Calculated properties

formula; case; theory; remark; result
interstitially incorporated H close to where an amorphous HfO2 film meets a single layer of MoS2; 4.3 Å into the amorphous HfO2 from interface 1, bonded to 1 Hf + 1 O at charge +1, bonded to 2 Hf at charge -1, Fermi level at the VBM of monolayer MoS2, against H2 molecules; HSE06+D3(BJ); "one site in one model; its depth differs with its charge; not checked against measurements"; E_f (q = -1) 3.34 eV
O vacancy near the interface of SiO2 on Si(001) under 1.5% biaxial compression; 2.7 Å into the amorphous SiO2 from interface 1, at a site bonded to 2 Si, Fermi level at the VBM of Si, against O2 molecules; HSE06; "one site in one model; not checked against measurements"; E_f (q = 0) 5.36 eV
Ta(HCl)(NH)Cl(ads) on nitrogen-terminated ε-TaN(10-11); -; RPBE//rev-vdW-DF2; "the same calculation in rev-vdW-DF2 missed its lab check; some starts fell apart, so it may be short-lived"; formation energy referenced to solid Ta and gas-phase HCl, NH3 and H2 -2.58 eV
molecular O2 at an interstitial site in a-Ga-Zn-O (Ga:Zn atomic ratio 5:1); at a site beside a void where it rests at charge 0 as a triplet O2 molecule, with O bonded to no metal, and O bonded to no metal, Fermi level at the conduction band minimum, against O2 gas; HSE06; "a learned potential made the glass; not checked against measurements, and a related check on crystals missed; without dispersion; one site in one model"; "E_f (q = 0) 1.06 eV; E_f (q = -1) 0.10 eV; E_f (q = -2) -0.82 eV"